Compound  Space group  Functional  Thallium 6s occupation number per atom  VBM-referenced center of mass of the occupied Tl 6s partial DOS [eV]  Thallium 6p occupation number per atom  Indium 5s occupation number per atom  VBM-referenced center of mass of the occupied In 5s partial DOS [eV]  Indium 5p occupation number per atom
Tl₅In₃Se₈  #111  r2SCAN+rVV10  1.7  -5.00  1.1  1.0  -6.14  1.6